First-principles data

| compound | symmetry | functional | result |
|---|---|---|---|
| Rb2PuF6 | P-3m1 | r2SCAN+U | magnetisation 0.28 T |
| rhombohedral ScNi8Au3 | R3m | DFT (r2SCAN) | magnetisation 0.26 T; spin polarisation at Fermi level -51 % |
| SrAgCu2F8 | I-4 | r2SCAN+U | magnetisation 0.072 T |
| tetragonal Ac3Cu2AmO8 | P4mm | DFT (r2SCAN) | magnetisation 0.29 T; spin polarisation at Fermi level 73 % |
| monoclinic Y2VO5 | C2/c | r2SCAN+U | magnetisation 0.10 T |
| Sr2YbReO6 | Fm-3m | DFT (r2SCAN) | magnetisation 0.084 T; spin polarisation at Fermi level 100 % |
| ZrCoIr | Imma | DFT (r2SCAN) | magnetisation 0.44 T; spin polarisation at Fermi level -1 % |
| monoclinic RbTl2PuCl6 | P21/c | r2SCAN+U | magnetisation 0.17 T |